At the HSE level, Ni on Si's site in diamond cubic Si (Fd-3m) (charge -2, spin 1, about C3v symmetry, nucleus: Si with 4 Si at 2.33 to 2.36 Å, 3.75 Å from the atom with the most spin, mean of 3 alike) shows an integrated spin magnetization in the atom's Voronoi volume of 0.018 electrons, a net s-electron spin within the atom's projector augmented-wave sphere of 0.003 electrons and a l = 1 component of the spin population in the atom's PAW sphere of 0.008 electrons.